Calculated properties

compound & space group & method & density of states within about 0.2 eV of the Fermi level [states/eV per atom] & shear modulus (Hill average) [GPa] & Young's modulus (Hill average) [GPa] & elastic constant C11 [GPa] & elastic constant C12 [GPa] & elastic constant C13 [GPa] \\
\hline
hexagonal HfO & P-62m, hexagonal & PBEsol & 0.034 & 135.0 & 337.7 & 390.1 & 116.7 & 157.5 \\